HfZrO4 (Pc), Ta substitutional on Hf, total spin moment of 0 μB in the -3 charge state and 1 μB in the -4 charge state | HISS | configuration-coordinate difference ΔQ between the q = -3 and q = -4 equilibrium geometries 7.45 amu^½ Å | largest atom displacement on changing charge state, -3/-4 0.42 angstrom
regular Si-O bond near the Si4O5N2/Si(001) interface, 1.4 Å into the amorphous Si4O5N2 from interface 1, total charge 0, reaction: among the atoms of Si-O + H2O, a step that breaks O-H and forms Si-O and O-H | HISS (remark: one path at one site in one model; a more direct path may be much lower; an end point may not be fully relaxed; not checked against measurements) | apparent activation energy relative to the separated neutral site and gas-phase H2O 1.82 eV
NiGe (Pnma), MnP-type, b < a < c, uniaxial tension along [001], all other stress components relaxed | r²SCAN | tensile modulus at low strain 134 GPa
Nb3Al (Pm-3n), free-standing 0.58 nm diameter [110] nanowire, 11 atoms per repeat, as Al3Nb8, 300 K, current along the wire | r²SCAN (remark: not checked against measurements; partly reconstructed from the ideal cut; magnetic here, unlike the bulk, perhaps spuriously; functionals differ widely on its moments) | ballistic conductance G with a rigid -0.2 eV shift of the Fermi level 0.693 G₀ | ballistic conductance G with a rigid -0.1 eV shift of the Fermi level 0.739 G₀ | ballistic conductance G with a rigid +0.1 eV shift of the Fermi level 0.681 G₀ | ballistic conductance G with a rigid +0.2 eV shift of the Fermi level 1.49 G₀
BaF2 (Fm-3m), fluorite-type structure, in tension along [110], other stresses relaxed | r²SCAN (remark: not checked against measurements; approximate; only a few wavevectors were tested) | true stress at the onset of the first instability (soft phonon mode) 7.94 GPa | nominal tensile strain at the onset of instability 15.3 %
amorphous phase of In-Ga-Zn-O with 3:2:1 cation stoichiometry, Zn atom (bonded to 4 O at 1.93 to 2.20 Å), melt-quench model no. 5, without defects | HSE06 on r2SCAN geometries (remark: such values missed their lab check; a learned potential made the glass) | ⁶⁷Zn NMR quadrupolar coupling parameter C_Q -27.3 MHz
hydroxylated α-cristobalite SiO2(101) (single silanols, 4.9 OH/nm²), reaction Si-O-H* + SiMe3(NMe2) → Si-O-SiMe3* + HNMe2 (next cycle's ligand exchange; following O-H* + SiCl4 → O-SiCl3* + HCl and then O-SiCl3* + H2O → O-SiCl2(OH)* + HCl and then O-SiCl2(OH)* + H2O → O-SiCl(OH)2* + HCl and then O-SiCl(OH)2* + H2O → O-Si(OH)3* + HCl; the grafted Si is bonded to one O of the surface), in-plane supercell area of 1.63 nm² | RPBE//r2SCAN+rVV10 (remark: not checked against measurements) | reactant Ead (negative for exothermic adsorption) -0.03 eV | reaction energy with reactants and products at infinite separation -0.54 eV | reaction energy ΔE at the best site sampled, with reactants and products at infinite separation -0.57 eV | net energy change for adsorption plus surface reaction, starting from separated reactants and excluding product desorption -0.36 eV | energy required to desorb the gaseous product -0.18 eV
HCOOH* → CHOH* + O* on Mo(110) precovered with 1.8 CH2CHCHCH2/nm², in-plane cell area 1.12 nm² | RPBE//rev-vdW-DF2 (remark: the layer has a lower arrangement that the search missed; the barrier may be too high, as the path starts above the reactants' lowest state; any barrier to entering the layer is left out) | apparent activation energy relative to the gas-phase reactant -0.27 eV
cubic InP (F-43m), N substitutional on P adjacent to a P antisite on the In site, charge +1, spin 1/2, about C3v symmetry, nucleus: P with 4 In at 2.55 to 2.56 Å, 3.71 Å from the atom with the most spin, mean of 3 alike | HSE (remark: this charge is never the stable one) | net unpaired spin inside the atomic Voronoi polyhedron 0.022 electrons | integrated s spin density inside the atomic PAW sphere 0.001 electrons | site-projected net spin of p character (PAW sphere) 0.013 electrons
near-interface V_O–H defect in the a-Al2O3/β-Ga2O3(-201) stack, 6.0 Å from interface 1 on the β-Ga2O3 side | HISS (remark: one site in one model; the passivant doesn't stay bonded at the defect; its depth differs with its charge; not checked against measurements) | passivation reaction energy (negative if exothermic) exchanging atoms with H2 molecules (Fermi level at mid-gap of β-Ga2O3) -0.62 eV
Br-terminated Si(100)-(2×1) (one Br per dimer atom), one impact of a neutral 25 eV Ne atom, along the normal, straight-in line passing 0.93 Å from Br (z = +2.1 Å) and 0.70 Å from Si (z = 0), z from the top, slab at 0 K, depth convention positive below the host's highest atom | r2SCAN molecular dynamics (remark: one trajectory, not a mean) | kinetic energy of the substrate at t = 25.3 fs 6.48 eV | kinetic energy of the substrate at t = 30.5 fs 6.67 eV | kinetic energy of the substrate at t = 68.4 fs 13.29 eV | kinetic energy of the substrate at t = 113.5 fs 8.98 eV | kinetic energy of the substrate at t = 165.4 fs 6.07 eV | kinetic energy of the substrate at t = 208.8 fs 5.94 eV
HfO2 (polar orthorhombic, No. 29) doped with Mg and W on 3.12% and 3.12% of the cation sites respectively, zero stress, single Hf30MgWO64 SQS, single domain, axis 1 ∥ long axis, axis 3 ∥ P (fluorite reference) | HSE (remark: not checked against measurements) | C44 94 GPa | C55 83 GPa | C66 126 GPa
the reaction AlH3Cl* + Cu* → AlH2Cl* + CuH* on Al/Cu-terminated θ-CuAl2(101) | RPBE//rev-vdW-DF2 (remark: the saddle is only one stage's, and another may be higher; DFT didn't follow the whole path) | activation barrier with respect to the separately adsorbed reactants 0.18 eV
wurtzite-type ZnO(0001) capacitor with O-terminated IrO2(101) electrodes at zero bias, 8 cation planes thick, rutile IrO2 strained to fit the film, abrupt single-domain model, planes counted from the interface that the polarization points away from | r2SCAN+rVV10 (remark: not checked against measurements) | layer-averaged cation Bader charge (cation layer 7) 1.27 e | layer-averaged cation Bader charge (cation layer 8) 1.24 e
a free-standing (0001) film of 7 cation layers cut from wurtzite (P63mc) GaN, 2×2 cell, with 3 × (OH⁻ added on the positive face and H⁺ added on the negative face), doped with 1 In for Ga per 35 Å² cell, dopants in the outermost cation layer at the polarization's negative face | LDA on r2SCAN+rVV10 geometries (remark: not checked against measurements) | solution energy (taking up wurtzite InN and giving off wurtzite GaN) 0.367 eV per In
initially bare a-InGaZnO4 with 3.4 HCl adsorbed per nm², surface area of 1.16 nm² per cell | r2SCAN+rVV10 (remark: a rebuilt layer, which a real surface needn't reach; one patch of a glass that a learned potential made) | total number of ruptured back bonds in the cell 4
gas-phase ligand exchange PtH(CH3)2Cp + AlH3 → PtH2(CH3)Cp + AlH2(CH3) | CCSD(T)//ωB97X-D3(BJ) (remark: not checked against measurements) | enthalpy of reaction at 298 K -61.3 kJ/mol
pristine (100) face of TiC, ordered monolayer of the phosphonic acid C12H27O3P (R-PO(OH)2 → RPO3H* + ½ H2, R = dodecyl), 4.29 × 10¹⁴ molecules/cm², 2 per cell | optB88-vdW on rev-vdW-DF2 geometries (remark: not checked against measurements) | ΔE_rxn per molecule (vs uncoated surface + gas, negative if favourable) -3.32 eV
Ti2AlC (P6_3/mmc), Sb substitutional on Ti | PBEsol on r2SCAN geometries (remark: not checked against measurements) | solution energy of Sb relative to bulk Sb and bulk Ti 4.01 eV
Ti48Al12O40 in amorphous form, melt-quench model | LDA on PBEsol geometries (remark: a learned potential made the glass) | DOS at EF 0.58 states/(eV atom)
amorphous Ga-Zn-O with Ga:Zn = 5:1, O atom (neighbours Ga at 1.85 Å (which has 4 O), Ga at 1.88 Å (5 O), Zn at 2.02 Å (4 O)), pristine structure from quench run 1, 1 eV line broadening, absolute energy scale set by the measured peak of ZnO | LAK with a full core hole on r2SCAN geometries (remark: such values missed their lab check; a learned potential made the glass) | O K-edge absorption onset at a cross section of 0.25 Mb 532.47 eV | center of gravity of the O K-edge absorption from 528 to 548 eV 538.63 eV | energy of the 1st of 3 peaks in the oxygen K-edge X-ray absorption spectrum 533.9 eV | energy of the 2nd of 3 peaks in the O K-edge XANES 537.2 eV | O K-edge XANES peak position (peak 3 of 3) 540.7 eV
NiCl2(10-14), ligand transfer Cl* + Sn(acac)2 → acac* + SnCl(acac), which hands acac to a top Ni atom (originally bonded to 5 Cl), 1.44 nm² cell | r2SCAN+rVV10 (remark: this method missed its lab check on barriers; a lower path may exist; crowded by its periodic images; no saddle was found; the barrier may be largely the molecule's release from another site) | Ea from the adsorbed state 1.25 eV
amorphous phase of In-Ga-Zn-O with 3:1:2 cation stoichiometry, O atom (bonded to 1 In and 2 Ga; 3.18 Å from the defect) at an O vacancy holding one H (charge +1; as H on metal; the missing O was bonded to 1 In and 2 Zn; nearest metals Zn at 1.9 Å, Zn at 2.0 Å, In at 2.1 Å, In at 3.3 Å and Ga at 3.4 Å) | HSE06 on r2SCAN geometries (remark: such values missed their lab check; a learned potential made the glass) | ¹⁷O NMR quadrupolar coupling parameter C_Q 5.41 MHz
amorphous In-Zn oxide (In:Zn = 1:5), O atom (bonded to 2 In and 2 Zn; 3.88 Å from the defect) at an O vacancy with one H 4.0 Å away (charge -1; as H on metal; the missing O was bonded to 4 Zn; the metals nearest to the vacant site are In at 1.9 Å, Zn at 2.0 Å, Zn at 2.0 Å, Zn at 2.0 Å and In at 3.2 Å) | HSE06 on r2SCAN geometries (remark: such values missed their lab check; a learned potential made the glass; it may ionize in a larger cell; metals trap two of the electrons, and in HSE06 such forms are almost never as stable as charge +1) | ¹⁷O NMR quadrupolar coupling parameter C_Q -2.02 MHz
O vacancy plus N close to the interface between SiO2 and a polar face of GaN, SiO2/GaN interface #1 (Ga-polar, (0001)), 0.7 Å on the amorphous SiO2 side | HISS (remark: one site in one model; the same calculation in HSE06 missed its lab check) | Fermi level position above the GaN VBM where the stable charge state changes between +1 and 0 1.17 eV | Fermi level position above the GaN VBM where the stable charge state changes between 0 and -1 2.47 eV
SiHI2 on Si-terminated NbSi2(10-12) with 9.1 Cl atoms per nm² preadsorbed, in-plane cell area 1.53 nm² | rev-vdW-DF2 (remark: this method missed its lab check on clean surfaces; the surface itself rearranges; the layer rearranges into a higher form than its reference, and a lower one may exist; an adsorbed state may be short-lived; the layer has a lower arrangement that the search missed; the search may have missed a lower arrangement of the layer; may include a further rebuilding of the surface) | adsorption energy difference from the bare surface (positive if weaker) 1.11 eV
H2 on the Al/Cu-terminated η2-CuAl(001) surface, with a the longest and b the shortest cell axis | rev-vdW-DF2 (remark: this method missed its lab check) | adsorption energy E_ads (negative = bound) -0.05 eV
alpha-Al2O3, Ge substitutional on Al adjacent to a N substitutional on O, charge +1, spin 1/2, about C1 symmetry, nucleus: O with 4 Al at 1.85 to 1.99 Å, 2.73 Å from the atom with the most spin | HSE | isotropic hyperfine interaction with the oxygen-17 nucleus -1.68 MHz | anisotropic ¹⁷O hyperfine coupling constant b (A∥ = a + 2b) -2.38 MHz | ¹⁷O quadrupolar coupling constant CQ 2.42 MHz | ηQ 0.45 | net unpaired spin inside the atomic Voronoi polyhedron 0.011 electrons | site-projected net spin of p character (PAW sphere) 0.010 electrons
TS of the ligand exchange ZrF4(g) + SiH2I2(g) → ZrF3I(g) + SiH2FI(g), S = 0 pathway | ωB97X-D3(BJ) | imag. freq. (abs. value) 138 cm-1 | net charge of the first reactant fragment from Hirshfeld population analysis -0.08 e
bare Ir(111) surface, ordered monolayer of the phosphonic acid C6H7O3P (R-PO(OH)2 → RPO3* + H2, R = phenyl), 3.93 × 10¹⁴ molecules/cm², 2 per cell | rev-vdW-DF2 (remark: this kind of calculation missed its lab check; such changes were mostly too negative) | work function change upon coating -1.90 eV
amino-functionalized m-HfO2(001) with bridging NH2 at 3.8 per nm² and bridging OH at 3.8 per nm², recoil ejection of H from the surface, H atom 1.39 Å below the topmost atom, with 1 H-O bond to the surface, 6.002 eV recoil along the outward surface normal, 1.06 nm² cell, 0 K, single trajectory | r2SCAN molecular dynamics | local moment μ_H (within atomic spheres, t = 1.63 fs) 0.00 μ_B | local moment μ_H (within atomic spheres, t = 3.59 fs) 0.00 μ_B | local moment μ_H (within atomic spheres, t = 6.4 fs) 0.24 μ_B | local moment μ_H (within atomic spheres, t = 13.51 fs) 0.36 μ_B | local moment μ_H (within atomic spheres, t = 23.12 fs) 0.38 μ_B | local moment μ_H (within atomic spheres, t = 32.08 fs) 0.38 μ_B
oxygen loss from adsorbed MoOCl4 (MoOCl4* → MoCl4* + O*) on the Mo/Si-terminated (110) slab of tetragonal MoSi2 | harmonic transition-state theory on r2SCAN+rVV10//rev-vdW-DF2 (remark: the same calculation in rev-vdW-DF2 missed its lab check on barriers; it probably has a faster way to split) | log10 of the rate constant of the forward reaction in s⁻¹ at 200 °C 7.1 | log10 of the rate constant of the forward reaction in s⁻¹ at 300 °C 8.1 | log10 of the rate constant of the forward reaction in s⁻¹ at 400 °C 8.8 | 300 °C reverse rate constant per site at unit coverages, log10(k/s⁻¹) -1.5 | log10 of the reaction probability per gas-surface collision at 300 °C 0.0